First-principles data

Crystal & Space group & System & Functional & Remark & Result \\
\hline
an extra Al atom in amorphous SrTiO3 & - & Fermi level at mid-gap & HSE06 on r²SCAN geometries & not checked against measurements; a learned potential made the glass & minimum-energy charge state q 3 e \\
diamond cubic Si & Fd-3m & O(i)–C(i), charge 0, atom: C with 3 Si at 1.76 to 1.78 Å, part of the defect & PBEsol ΔSCF on r²SCAN geometries & such values missed their lab check; one k-point can split like atoms by about 0.3 eV & C 1s binding energy minus that of carbon substituting for silicon in charge state 0 -2.51 eV \\